Calculated properties

compound, space group, method, (ρλ)_max (worst transport axis) [×10⁻¹⁶ Ω m²], spin polarization of the current [%]
Ba₄GaBr₃, "P2/c, #13", r²SCAN+rVV10, 76.0, 16